ordered Al₀.₅In₀.₅CuO₂ [P3̄m1, no. 164] (biaxially strained by -2.4% in the (0001) plane) was studied in GGA-PBEsol (remark: doubtful), where its shortest distance from Cu to its first shell of neighbours equals 1.849 Å.